Simulation summary

formula & space group & system & method & remark & result \\
\hline
triclinic In4Ga3Te6Se & P-1 & - & DFT (PBEsol) & - & lowest optical phonon at the zone centre (negative if imaginary) 43.49 cm⁻¹ \\
ZrTa2Al4 & I4/mmm & - & EAM (force field) & - & shear modulus (Hill average) 22.61 GPa; Young's modulus (Hill average) 63.77 GPa; elastic constant C11 128.7 GPa; elastic constant C12 120.3 GPa; elastic constant C13 93.11 GPa; elastic constant C33 207.0 GPa \\
wurtzite-stannite Cu2HgSiSe4 & - & substitutional Sn impurity at the Si site, 1/4 substitution & DFT (r2SCAN) & - & substitution energy 0.35 eV \\
tetragonal K5PdO2Br & P4/mmm & substitutional Sr impurity at the K site (10-fold site), 1/20 substitution & hybrid DFT (HSE06) & - & calculated gap between filled and empty levels 0.000 eV \\
tetragonal Li2Cu2TiS4 & I-42m & neutral missing S atom, 36-site supercell, all Δμ = 0 relative to the elemental phases & DFT (r2SCAN) & - & formation energy 4.13 eV \\
cubic CaZnSn & F-43m & neutral missing Sn atom, 24-atom simulation cell & DFT (r2SCAN) & - & mean outward shift of the defect site's first shell of neighbours 0.070 Å; largest shift of a host atom 0.070 Å \\
V2Ni9Ge & P4/mmm & neutral V vacancy, 48-atom cell & r²SCAN+rVV10 & - & density of states within about 0.4 eV of the Fermi level 0.795 states/eV per atom; spin polarisation near the Fermi level 11.34 %; net spin moment of the cell 1.175 μB; largest spin moment on one atom 0.379 μB \\
trigonal BaInCrF6 & P3m1 & - & DD-r²SCANH & - & calculated widest gap near the Fermi level 5.324 eV; calculated gap between filled and empty levels 5.324 eV; largest spin moment on one atom 2.886 μB \\
hexagonal SrTiSn3(11-20) surface & P6_3/mmc & film thickness 10.4 Å & hybrid DFT (HSE06) & - & calculated band gap 0.00 eV \\
tetragonal TaRh2Al(1 1 0) surface & P4/mmm & film thickness 4.1 Å & DFT (LDA) & doubtful: it includes the strain energy of another functional's geometry & surface energy 2.83 J/m² \\
trigonal Hf2CrB6 & P-31m & substitutional Ti impurity at the Hf site, 1/6 substitution & hybrid DFT (HSE06) & - & density of states within about 0.4 eV of the Fermi level 0.140 states/eV per atom; spin polarisation near the Fermi level 41.16 %; net spin moment of the cell 7.36 μB; largest spin moment on one atom 2.724 μB \\
Sc3PdAg2 & P4/mmm & (101) surface, 9.5 Å film & DFT (PBEsol) & - & work function 3.52 eV \\